Computed values

SnCd2Se4 [I-4] was studied in HSE06, where its formation energy equals -0.6 eV atom⁻¹. YGeBi [Cmcm] was studied in r2SCAN, where its formation energy equals -0.7 eV atom⁻¹. AlGa3Ca [I4mm] was studied in PET-OMat-S (machine-learned potential), where its formation energy equals -0.3 eV atom⁻¹. NiCoRu6Mo4 [Cm] was studied in SevenNet-0 (machine-learned potential), where its formation energy equals 0.1 eV atom⁻¹. Within vdW-DF2, Na5HCl3F [Cm] (remark: doubtful: it includes the strain energy of another functional's geometry) is found to have a formation energy of -2.0 eV atom⁻¹. Within HSE06, GaRu3 [P63/mmc] is found to have a formation energy of 0.1 eV atom⁻¹. Within r2SCAN, Nb2SrO6 [Pbam] is found to have a formation energy of -3.2 eV atom⁻¹. MoTa2S5Se [Cm] was studied in rev-vdW-DF2 (remark: doubtful: it includes the strain energy of another functional's geometry), where its formation energy equals -1.1 eV atom⁻¹. Within PBEsol, SnAgFrCl6 [P312] is found to have a formation energy of -1.1 eV atom⁻¹. Within rVV10, a nanosheet of ScSb5Se6Te3 [Cm] (1L) is found to have a formation energy of -0.4 eV atom⁻¹. Within r2SCAN, NbAlO4 [P21212] is found to have a formation energy of -3.1 eV atom⁻¹. Within PET-MAD-S 1.6 (machine-learned potential), In3Ga2Te5 [C2/m] is found to have a formation energy of -0.3 eV atom⁻¹. PtRh4Ta5 [P4/mmm] was studied in LDA (remark: doubtful: it includes the strain energy of another functional's geometry), where its formation energy equals -0.5 eV atom⁻¹. Within r2SCAN, GaAlAg4Y6 [C2/m] is found to have a formation energy of -0.4 eV atom⁻¹. HgZn3Mg6S2Te8 [Cm] was studied in r2SCAN, where its formation energy equals -0.8 eV atom⁻¹. Within r2SCAN+SOC, PdBaP [P-6m2] (remark: doubtful: it includes the strain energy of another functional's geometry) is found to have a formation energy of -1.1 eV atom⁻¹. Within MACE-MPA-0 (machine-learned potential), LaBaNO [R3m] is found to have a formation energy of -2.0 eV atom⁻¹. Within r2SCAN, Si2CSn [Fmm2] is found to have a formation energy of 0.4 eV atom⁻¹. LaPtGeSi [P21/m] was studied in vdW-DF3-opt2 (remark: doubtful: it includes the strain energy of another functional's geometry), where its formation energy equals -1.0 eV atom⁻¹. Within PET-OMAD-S (machine-learned potential), ZnBaGe [P63/mmc] is found to have a formation energy of -0.5 eV atom⁻¹. Co4ZrHf2Si4 [Immm] was studied in PBEsol, where its formation energy equals -0.9 eV atom⁻¹. GaB4As5 [Imm2] was studied in WC (remark: doubtful: it includes the strain energy of another functional's geometry), where its formation energy equals 0.0 eV atom⁻¹. Within PBEsol, Sn3Ru4Sc [I4/mmm] is found to have a formation energy of -0.4 eV atom⁻¹. Within PBEsol, TaZrC2 [P4/nmm] is found to have a formation energy of -0.8 eV atom⁻¹. Within optB88-vdW, Cu2Sb2S5 [C2/m] (remark: doubtful: it includes the strain energy of another functional's geometry) is found to have a formation energy of -0.3 eV atom⁻¹. Within r2SCAN+SOC, SnInPd4Ca2 [P-3m1] is found to have a formation energy of -0.7 eV atom⁻¹. Within PET-OMat-S (machine-learned potential), ZrSiP2 [Pm] is found to have a formation energy of -0.8 eV atom⁻¹. Within HSE06, Sn2Sc8Se3S3 [C2/m] is found to have a formation energy of -1.5 eV atom⁻¹. Ga2In3Te3Se2 [I4/mmm] was studied in optPBE-vdW (remark: doubtful: it includes the strain energy of another functional's geometry), where its formation energy equals -0.3 eV atom⁻¹. Within HSE06, PdK2F3Br [Amm2] is found to have a formation energy of -2.1 eV atom⁻¹. Within PBEsol, a nanosheet of Co3IrTe8 [C2/m] (1L) (remark: doubtful: it includes the strain energy of another functional's geometry) is found to have a formation energy of 0.0 eV atom⁻¹. Within rSCAN, BiSn2SbTe5 [Cm] (remark: doubtful: it includes the strain energy of another functional's geometry) is found to have a formation energy of -0.2 eV atom⁻¹.